Computed values

Zr2GaN (space group R3m)
functional: MACE-MPA-0 (machine-learned potential)
Voigt–Reuss–Hill shear modulus: 73.34 GPa
VRH Young's modulus: 188.3 GPa
C11: 241.4 GPa
C12: 99.77 GPa
C13: 101.7 GPa
C33: 218.2 GPa

LaRuIn₅ (space group P4/mmm)
functional: PET-MAD-S 1.6 (machine-learned potential)
Voigt–Reuss–Hill shear modulus: 43.45 GPa
VRH Young's modulus: 107.1 GPa
C11: 131.3 GPa
C12: 25.28 GPa
C13: 43.06 GPa
C33: 115.9 GPa

InB3Sb2As2 (space group R3m)
functional: PET-OMAD-S (machine-learned potential)
Voigt–Reuss–Hill shear modulus: 46.64 GPa
VRH Young's modulus: 118.8 GPa
C11: 142.3 GPa
C12: 50.63 GPa
C13: 52.93 GPa
C33: 196.7 GPa

Nb₄CN₃ (space group P3̄m1)
functional: PET-OMat-S (machine-learned potential)
Voigt–Reuss–Hill shear modulus: 158.5 GPa
VRH Young's modulus: 406.4 GPa
C11: 527.1 GPa
C12: 209.0 GPa
C13: 188.8 GPa
C33: 569.1 GPa